WC run on CoFe [Cmm2], +1.5% isotropic strain within the (010) plane (remark: doubtful: it includes the strain energy of another functional's geometry) finished: strain energy Es = 3.136 meV/atom
PET-OMat-S (machine-learned potential) run on IrO2 [P42/mnm], -4.5% uniaxial strain along [001] finished: strain energy Es = 29.04 meV/atom, σ_uniaxial (tensile > 0) = -18.66 GPa
SevenNet-0 (machine-learned potential) run on ordered ZnS0.75Te0.25 [Cm], -3% biaxial strain in (001), no Poisson relaxation finished: strain energy Es = 17.93 meV/atom, average of the two in-plane principal stresses (tension taken as positive) = -4.508 GPa
DFT-r2SCAN run on SnWO5 [Cm], +1.5% biaxial strain in (001), no Poisson relaxation finished: strain energy Es = 5.451 meV/atom, average of the two in-plane principal stresses (tension taken as positive) = 4.447 GPa
DFT-PBEsol run on Mg2ZnO3 [P-3m1], uniaxial strain ε = -3% along [0001] finished: strain energy Es = 8.041 meV/atom, σ_uniaxial (tensile > 0) = -8.706 GPa
WC run on B2NAs [P-4m2], uniaxial strain ε = -1.5% along [001] finished: strain energy Es = 2.599 meV/atom, σ_uniaxial (tensile > 0) = -5.866 GPa
DFT-PBEsol run on sinoite (disilicon dinitride oxide), -0.8% isotropic strain within the (001) plane finished: strain energy Es = 1.697 meV/atom, average of the two in-plane principal stresses (tension taken as positive) = -2.558 GPa
MACE-MPA-0 (machine-learned potential) run on ordered W0.125Mo0.875 [P2/m], +1.6% isotropic strain within the (100) plane finished: strain energy Es = 9.586 meV/atom, average of the two in-plane principal stresses (tension taken as positive) = 5.951 GPa
EAM (force field) run on AgCuAl2 [Pmm2], +4.5% uniaxial strain along [001], other dimensions held (remark: doubtful: it relaxed to a cell whose proportions differ from the given one's by over 8%) finished: strain energy Es = 16.13 meV/atom, σ_uniaxial (tensile > 0) = 6.694 GPa
EAM (force field) run on PdAuPb4 [I422], -1.2% isotropic strain within the (001) plane (remark: doubtful: it relaxed to a cell whose proportions differ from the given one's by over 8%) finished: strain energy Es = 1.353 meV/atom, average of the two in-plane principal stresses (tension taken as positive) = -0.700 GPa
DFT-PBE run on zinc oxide (ZnO), uniaxial strain ε = +1.6% along [1-100] finished: strain energy Es = 1.172 meV/atom, σ_uniaxial (tensile > 0) = 1.922 GPa
DFT (LDA) run on MgZnO2 [R-3m], -0.8% biaxial strain in the (0001) plane finished: strain energy Es = 1.425 meV/atom, average of the two in-plane principal stresses (tension taken as positive) = -3.080 GPa
MACE-MPA-0 (machine-learned potential) run on TiMo2 [Fmmm], +0.5% isotropic strain within the (010) plane finished: strain energy Es = 0.783 meV/atom, average of the two in-plane principal stresses (tension taken as positive) = 1.563 GPa
DFT-PBE run on La2ZnTi3O10 [I-4m2], +1.6% biaxial strain in (110), no Poisson relaxation finished: strain energy Es = 5.675 meV/atom, average of the two in-plane principal stresses (tension taken as positive) = 4.731 GPa
CHGNet 0.3.0 (machine-learned potential) run on manganese thiochromite (MnCr2S4) [C2/m], uniaxial strain ε = +1.2% along [010] finished: strain energy Es = 0.447 meV/atom, σ_uniaxial (tensile > 0) = 0.722 GPa
PET-OMat-S (machine-learned potential) run on ordered Hf0.25Zr0.75O2 [P-4m2], +1% isotropic strain within the (001) plane finished: strain energy Es = 3.813 meV/atom, average of the two in-plane principal stresses (tension taken as positive) = 5.231 GPa
PET-OMAD-S (machine-learned potential) run on RuRh [C2], +0.5% biaxial strain in the (010) plane finished: strain energy Es = 1.271 meV/atom, average of the two in-plane principal stresses (tension taken as positive) = 3.026 GPa
vdW-DF-cx run on 4H-silver [P63/mmc], +2.4% isotropic strain within the (0001) plane (remark: doubtful) finished: strain energy Es = 10.79 meV/atom
DFT-PBEsol run on potassium antimonide (K3Sb) [P63/mmc], +2% biaxial strain in (0001), no Poisson relaxation finished: strain energy Es = 3.446 meV/atom, average of the two in-plane principal stresses (tension taken as positive) = 0.646 GPa
rigid-ion Morse (force field) run on ordered Mg0.2Zn0.8O [R3m], +4.5% biaxial strain in (0001), no Poisson relaxation finished: strain energy Es = 43.91 meV/atom, average of the two in-plane principal stresses (tension taken as positive) = 11.94 GPa
PET-OMat-S (machine-learned potential) run on ordered Sn0.25Ge0.125Si0.625 [R3m], +2% biaxial strain in (100), no Poisson relaxation finished: strain energy Es = 9.296 meV/atom, average of the two in-plane principal stresses (tension taken as positive) = 2.902 GPa
DFT (LDA) run on silicon carbide (SiC) [P3m1], +1.12% shear, axes [0001] and [1-100] finished: strain energy Es = 0.649 meV/atom, σ_shear = 1.835 GPa
PET-OMat-S (machine-learned potential) run on Ba2VRuO6 [P4/mmm], +2.4% shear, axes [100] and [001] finished: strain energy Es = 2.203 meV/atom, σ_shear = 2.270 GPa
PET-OMAD-S (machine-learned potential) run on Zn4ZrSb2As2 [P4/mmm], +1.5% biaxial strain in the (001) plane finished: strain energy Es = 2.907 meV/atom, average of the two in-plane principal stresses (tension taken as positive) = 1.398 GPa